formula & space group & system & method & result \\
\hline
CdZn2S3 & Cc & - & PET-MAD-S 1.6 (machine-learned potential) & largest normal-mode wavenumber at the simulation cell's Brillouin-zone center 326.0 cm^-1 \\
Na$_{2}$CuAs & Cmcm & - & DFT-PBEsol & lowest ω$_{opt}$(Γ) (< 0 if imaginary) 92.98 cm^-1 \\
AuGaSe$_{2}$ & C2/m & - & rMS-RPBEl & V/N 24.3 A^3/atom \\
SnGe12Si3 & P3m1 & - & DFT-HSE06 & V/N 23.0 A^3/atom \\
Ag4OBrI & I4mm & - & DFT-r2SCAN & V/N 21.6 A^3/atom \\
Zr$_{2}$GaSb$_{3}$ & P-4m2 & +3.6% shear strain between [100] and [001] & DFT-PBEsol & mean density of states in a window of roughly ±0.2 eV centred on E$_{F}$ 0.369 states/eV per atom; strain-induced change in total energy 5.589 meV/atom; shear stress component 2.253 GPa \\
Ca$_{3}$Sc$_{2}$Os & P4/mmm & - & WC & computed band gap 0.00 eV \\
Be$_{3}$CdS$_{4}$ & P-43m & - & DFT-PBEsol & average lattice thermal conductivity at room temperature 16.86 W m-1 K-1; average κ$_{L}$ at room temperature (isotopically pure) 17.40 W m-1 K-1 \\